When an Al atom occupying a Hf lattice site in tetragonal HfAu₂ [I4/mmm, #139] (1 in 9) is calculated with PBEsol, the density of states within about 0.4 eV of the Fermi level is 0.366 states/eV per atom. We ran PBE+D3(BJ) on pyrite-type AuSb₂ and found that its density of states within about 0.4 eV of the Fermi level is 0.419 states/eV per atom. We ran PBEsol on the neutral Li interstitial in marcasite FeTe₂ [Pnnm, #58] (24-atom cell) and found that its density of states within about 0.4 eV of the Fermi level is 0.530 states/eV per atom. When a vanadium atom occupying a Mo lattice site (site 1 of 3) in orthorhombic Mo₅B₆ [Cmmm, #65] (10% V) is calculated with r2SCAN+SOC, the density of states within about 0.4 eV of the Fermi level is 0.375 states/eV per atom. When orthorhombic Ta₂NbMoCo₁₂ [Imm2, #44] is calculated with PBE (remark: doubtful: the average over energy may be far from the value at the Fermi level itself, and can even change the other way), the density of states within about 0.4 eV of the Fermi level is 1.048 states/eV per atom. When a neutral Mo vacancy (site 2 of 3) in Mo3ReS6Se2 [Cm] (24-atom cell) is calculated with r2SCAN+D3(BJ), the density of states within about 0.4 eV of the Fermi level is 0.370 states/eV per atom. We ran SCAN on a neutral vacant Rh site in tetragonal RuRhAl [I4mm, #107] (27-atom cell) and found that its density of states within about 0.4 eV of the Fermi level is 1.119 states/eV per atom. We ran SCAN on a Ti atom occupying a Mn lattice site in orthorhombic MnAl₆ (1 in 4) and found that its density of states within about 0.4 eV of the Fermi level is 0.419 states/eV per atom. When a Zr atom occupying a Ti lattice site in a sheet of TiSe₂ (1 in 12) is calculated with PBE, the density of states within about 0.4 eV of the Fermi level is 0.257 states/eV per atom. We ran r2SCAN on tetragonal Ca₂SnPBr₃ [P4/mmm, #123] and found that its density of states within about 0.4 eV of the Fermi level is 0.091 states/eV per atom and its highest zone-centre vibration of the computed cell is 212.0 cm⁻¹. We ran GFN1-xTB (tight binding) on an As atom occupying a Si lattice site (site 5 of 11) in trigonal PbSi₁₁ [P3m1, #156] (1 in 44) and found that its density of states within about 0.4 eV of the Fermi level is 0.241 states/eV per atom. When CdI2-type CoO₂ is calculated with r2SCAN+D3(BJ), the density of states within about 0.4 eV of the Fermi level is 0.676 states/eV per atom, the spin polarisation near the Fermi level is -80.41 % and the largest spin moment on one atom is 0.696 μB. We ran PBEsol on a neutral vacant Si site (site 5 of 5) in trigonal SnSi₅ [P3̄m1, #164] (36-atom cell) and found that its density of states within about 0.4 eV of the Fermi level is 0.174 states/eV per atom. When tetragonal Cu₂NF [P4̄m2, #115] is calculated with r2SCAN, the density of states within about 0.4 eV of the Fermi level is 0.340 states/eV per atom. When SbNbS4 [P-6m2] is calculated with PBE+D3(BJ), the density of states within about 0.4 eV of the Fermi level is 0.544 states/eV per atom. We ran PBEsol on a Co atom occupying a Fe lattice site (6-fold site) in rhombohedral TiBiFe₂O₆ [R3, #146] (1 in 8) (remark: not the ground state) and found that its density of states within about 0.4 eV of the Fermi level is 0.514 states/eV per atom, its spin polarisation near the Fermi level is -74.33 %, its net spin moment of the cell is 34.97 μB and its largest spin moment on one atom is 3.524 μB. When Hf2WTi2C5 [R3m] is calculated with revPBE, the density of states within about 0.4 eV of the Fermi level is 0.241 states/eV per atom. We ran PBEsol on S substituting for N (next to 1 Hf, 1 Nb and 4 Zr) in Hf2Zr3NbN6 [P2/m] (1 in 12) and found that its density of states within about 0.4 eV of the Fermi level is 0.327 states/eV per atom. When TaNb3N4Br4 [P3m1] is calculated with PBE+D3(BJ), the density of states within about 0.4 eV of the Fermi level is 0.466 states/eV per atom and the energy of mixing from NbNBr and TaNBr in the P3m1 structure is -9.165 meV/atom. When As substituting for Te (next to 3 W) in NbWSe3Te [Pm] (1 in 4) is calculated with PBE+D3(BJ), the density of states within about 0.4 eV of the Fermi level is 0.535 states/eV per atom. We ran PBEsol on a Re atom occupying a Mo lattice site in β-MoGe₂ [I4/mmm, #139] (1 in 9) and found that its density of states within about 0.4 eV of the Fermi level is 0.266 states/eV per atom. We ran PBE+D3(BJ) on a neutral vacant Pt site (next to 6 Se) in trigonal Pt₂SSe₂Te [P3m1, #156] (24-atom cell) (remark: doubtful: it relaxed to a cell whose proportions differ from the given one's by over 8%) and found that its density of states within about 0.4 eV of the Fermi level is 0.333 states/eV per atom. We ran rSCAN on a neutral N vacancy in WC-type NbN [P-6m2] (36-atom cell) and found that its density of states within about 0.4 eV of the Fermi level is 0.188 states/eV per atom. We ran LDA on an In atom occupying a vanadium lattice site in hexagonal MoVS₄ [P6̄m2, #187] (1 in 4) and found that its density of states within about 0.4 eV of the Fermi level is 0.432 states/eV per atom, its net spin moment of the cell is 0.051 μB and its largest spin moment on one atom is 0.016 μB.